First-principles data

Compound & Symmetry & System & Method & Remark & Result \\
\hline
GaN & P63mc & decohesion at a (10-10) layer of interstitial hydrogen atoms, WZ phase, H coverage of the plane 3.02 nm⁻² = 1 per 2 primitive surface cells, cell charge q = 0, interlayer distance at the cut 1.84 Å, both surfaces Ga–N terminated & r²SCAN & - & maximum atomic moment m_max at a rigid cleavage opening of 0.25 Å 0.15 μ_B; maximum atomic moment m_max at a rigid cleavage opening of 0.45 Å 0.14 μ_B; maximum atomic moment m_max at a rigid cleavage opening of 0.65 Å 0.12 μ_B; maximum atomic moment m_max at a rigid cleavage opening of 0.9 Å 0.09 μ_B; maximum atomic moment m_max at a rigid cleavage opening of 1.4 Å 0.13 μ_B; maximum atomic moment m_max at a rigid cleavage opening of 2.2 Å 0.17 μ_B \\
Al3Hf & I4/mmm & freestanding 1.49-nm-diameter nanowire oriented along the [100] direction, D0_22, 40-atom repeat unit (Al30Hf10) & PBEsol on rescaled r²SCAN geometries & partly reconstructed from the ideal cut; functionals differ widely on its moments & max. site magnetic moment 0.07 μ_B; min. on-site moment μ_min (negative if antiparallel to μ_max) 0.00 μ_B; net magnetic moment per 40-atom cell (sum of atomic moments) 0.09 μ_B \\
Al2Sc & Fd-3m & isolated 0.36 nm thick (110) slab, 3-atomic-layer slab with two Al-terminated surfaces & r²SCAN & magnetic here, unlike the bulk, perhaps spuriously & max. site magnetic moment 0.26 μ_B; min. on-site moment μ_min (negative if antiparallel to μ_max) -0.08 μ_B; net magnetic moment per 8-atom cell (sum of atomic moments) 0.49 μ_B \\
Ti & P63/mmc & isolated 0.67 nm thick (10-11) slab, atomic layers: 6, termination: Ti (both surfaces), as-cut outer layer spacing: 0.37 Å & r²SCAN & magnetic here, unlike the bulk, perhaps spuriously; functionals differ widely on its moments & max. site magnetic moment 1.08 μ_B; min. on-site moment μ_min (negative if antiparallel to μ_max) -1.08 μ_B; net magnetic moment per 6-atom cell (sum of atomic moments) 0.00 μ_B \\
Ni & Fm-3m & isolated 0.73 nm thick (110) slab, 6-atomic-layer-thick film & RPBE on rescaled PBEsol geometries & - & max. site magnetic moment 0.78 μ_B; min. on-site moment μ_min (negative if antiparallel to μ_max) 0.64 μ_B; net magnetic moment per 6-atom cell (sum of atomic moments) 4.16 μ_B \\
OsAl & Pm-3m & freestanding 0.83-nm-diameter nanowire oriented along the [100] direction, modeled as a periodic Al6Os6 cell of 12 atoms & RPBE on rescaled r²SCAN geometries & functionals differ widely on its moments; its moments gain little, and may vanish with more k-points & max. site magnetic moment 0.00 μ_B \\
Al3Ti & I4/mmm & isolated 0.91 nm thick (112) slab, D0₂₂ structure, 4 atomic layers & PBEsol on rescaled r²SCAN geometries & functionals differ widely on its moments & max. site magnetic moment 0.00 μ_B \\
Co & P63/mmc & isolated 1.19 nm thick (0001) slab, slab of 6 atomic layers, ordered Cl adlayer (9.6 atoms/nm²) on the top surface & GGA-PBEsol & - & max. site magnetic moment 1.70 μ_B; min. on-site moment μ_min (negative if antiparallel to μ_max) 0.02 μ_B; net magnetic moment per 13-atom cell (sum of atomic moments) 19.37 μ_B \\